Calculated properties

Formula & Space group & Functional & Computed energy gap [eV] \\
\hline
Sr$_{2}$H$_{3}$I & P-3m1, no. 164 & HSE06 & 3.0 \\